DFT results

- 4H-carborundum, complex of Cl incorporated on the C sublattice and vanadium incorporated on the Si sublattice, 4H polytype, charge +3, spin 1/2, on the quasi-cubic site of C and the quasi-cubic site of Si, about Cs symmetry, nucleus: V with 4 C at 1.88 to 2.22 Å, 1 Cl at 2.47 Å and 3 Si at 2.57 to 2.62 Å, part of the defect and with the most spin: DD-PBE0 on HSE06 geometries (remark: not checked against measurements) CQ(⁵¹V) -8.58 MHz